Calculated properties

According to DFT (LDA), a (10-10) slab of Cs₂ScCoBr₆ (space group P-3m1, trigonal) (6.6 Å film) has an electron affinity of 2.59 eV.
According to optB88-vdW, a nanosheet of ordered W₀.₅Mo₀.₅S₂ (space group Cmm2, orthorhombic) (1 layer) has an electron affinity of 4.31 eV.
At the HSE12 level, a (001) slab of CrSbS₃ (space group Pnma, orthorhombic) (6.3 Å film) shows an electron affinity of 3.53 eV.
According to r2SCAN+D3(BJ), a sheet of WReS4 (space group P-1) (1 layer) has an electron affinity of 5.76 eV.
According to BEEF-vdW, the (100) surface of MgHg4Se5 (space group I-4m2) (4.3 Å film) has an electron affinity of 4.47 eV.
At the DFT-HSE06 level, a (001) slab of ordered Si₀.₅Sn₀.₅ (space group P4₃22, tetragonal) (4.5 Å film, hydrogen-capped) shows an electron affinity of 2.86 eV.
At the DFT-PBEsol level, the (100) surface of alpha-YSF (space group P4/nmm) (14.9 Å film) shows an electron affinity of 4.01 eV.
At the DFT-r2SCAN level, a (100) slab of CsRb₂MgBr₅ (space group Immm, orthorhombic) (5.2 Å film) shows an electron affinity of 1.18 eV.
According to DFT-r2SCAN, a (010) slab of CsTlCu₂Cl₄ (space group I222, orthorhombic) (11.9 Å film) has an electron affinity of 2.29 eV.
According to DFT-r2SCAN, a (10-11) slab of ScVO₃ (space group R-3, rhombohedral) (8.5 Å film) has an electron affinity of 2.76 eV.
According to DFT-r2SCAN, a (100) slab of BaAg₂SiS₂Te₂ (space group C2, monoclinic) (14.2 Å film) (remark: doubtful: the cells may differ in a second way, such as a distortion that only some of them made, so their differences needn't come from the stated change) has an electron affinity of 3.77 eV.
At the optB88-vdW level, a (001) slab of SrGeN₂ (space group P2₁/c, monoclinic) (5.2 Å film) shows an electron affinity of 2.20 eV.